Q: What does LDA+SOC give for Lu2Bi2AsCl [P3m1] (at the lattice parameters of Y2Bi2AsCl)?
A: The density of states within about 0.4 eV of the Fermi energy is 0.678 states/eV per atom.

Q: What does LDA give for Ni8Ge3Si5 [Pm]?
A: The density of states within about 0.4 eV of the Fermi energy is 0.283 states/eV per atom.